Compound, Symmetry, System, Functional, Result
Ga4TeSe3, P63mc, -, G0W0 with spin-orbit coupling, calculated band gap E_g 1.52 eV
rhombohedral CoRuF6, R-3, -, r2SCAN, density 4.59 g/cm^3; E_compound − E_competing phases -47 meV/atom; E_coh 4.13 eV/atom
orthorhombic MgZnO2, Pna21, temperature: 300, r2SCAN, "max. principal κ_L (300 K, BTE, r2SCAN) 26.91 W/m·K; average LTC at 300 K excluding isotope scattering, from r2SCAN Boltzmann transport calculations 26.32 W/m·K; four-phonon scattering fraction for heat-carrying modes at 300 K from the Boltzmann transport equation with r2SCAN 5.5 %; r2SCAN BTE mean free path Λ_50 at 50% thermal conductivity accumulation at 300 K 160.7 nm; lattice thermal conductivity κ_a at 300 K from r2SCAN BTE calculations 23.62 W/m·K; BTE-calculated b-direction phonon thermal conductivity κ_ph at 300 K in r2SCAN 24.27 W/m·K"
monoclinic Ta2Te2S, P21/m, -, r2SCAN, density 9.45 g/cm^3; E_compound − E_competing phases 64 meV/atom; E_coh 5.30 eV/atom; total DOS at the Fermi energy 0.34 per eV per atom
cubic Bi12AlO20, I23, -, r2SCAN+rVV10, shear modulus G 33 GPa; Young's modulus E 85 GPa
rhombohedral Cr2Nb2O11, R-3m, -, r2SCAN+U, shear modulus G 31 GPa; Young's modulus E 74 GPa
Hg3BeS4, I-42m, -, "a photodiode's simulation (drift-diffusion, with HSE06's gap and AMSET on r2SCAN's bands)", photodetector bandwidth 7.19 GHz; efficiency-bandwidth product 7.19 GHz; photocurrent density at saturation 473.5 A/cm²; quantum efficiency η at λ = 355 nm 100 %
triclinic PbAu2F8, P-1, -, r2SCAN+rVV10, shear modulus G 14 GPa; Young's modulus E 38 GPa